At the r2SCAN meta-GGA level, La6Mg2N (Fm-3m) shows a formation energy of -0.38 eV per atom.